HSE06 run on zinc-blende gallium monoarsenide [F-43m], vacancy–silicon defect pair (V(Ga)–Si(Ga)), charge -1, spin 1/2, about C1 symmetry, nucleus: As with 3 Ga at 2.42 to 2.46 Å, 3.6 Å from the atom with the most spin (remark: the isotropic part lacks core polarization; in a test radical the isotropic part was over 25% off the all-electron value) finished: isotropic ⁷⁵As hyperfine coupling a = 201 MHz, axial ⁷⁵As hyperfine coupling b (A∥ = a + 2b) = 30.8 MHz